Calculated properties

w-aluminium nitride, N-site Cl, charge +1, spin 1/2, about Cs symmetry, nucleus: Al with 3 N at 1.85 to 1.87 Å, 1 Cl at 2.46 Å and 2 Al at 2.59 to 2.60 Å, with the most spin / DD-PBE0 on HSE06 geometries (remark: the isotropic part lacks core polarization) / ²⁷Al Fermi contact coupling A_iso 282 MHz / axial part b of the aluminum-27 hyperfine interaction (A∥ = A_iso + 2b) 34.9 MHz
sapphire (aluminium oxide), Cu in an interstitial position, charge +3, spin 1, about S6 symmetry, nucleus: Al with 6 O at 1.80 to 2.11 Å, 2.85 Å from the atom with the most spin, mean of 6 alike / DD-PBE0 on HSE06 geometries (remark: the isotropic part lacks core polarization) / ²⁷Al Fermi contact coupling A_iso -2.16 MHz / axial part b of the aluminum-27 hyperfine interaction (A∥ = A_iso + 2b) 0.57 MHz